Computed values

Task: estimate the r2SCAN+rVV10 result for the reaction SiHCl3 → SiHCl2* + Cl* (dissociative adsorption) on bare TiN(100) (1.16 nm² cell).
Answer: d(Si–Cl) at the TS (bond cleaved) 3.53 Å and minimum possible magnitude of the imaginary frequency at the saddle point 55 cm-1

Q: What does r2SCAN+rVV10 give for the etch step (*Si)(*SiH)2Si(CH3) + HCl(g) → (*Si)(*SiH)SiCl(CH3) + *SiH2 (HCl breaking the Si-Si chain bond) on Si(110), with one H on each top Si atom (1.25 nm² cell)?
A: The Si-Cl distance at the transition state (a bond that the reaction forms) is 2.80 Å, the Si-H distance at the transition state (a bond that the reaction forms) is 1.61 Å, the scissile Cl–H bond length in the transition structure is 2.11 Å, the TS bond distance of the Si–Si bond cleaved in the reaction is 2.88 Å and the lower limit on the imaginary-mode frequency ν_i at the saddle point is 272 cm-1.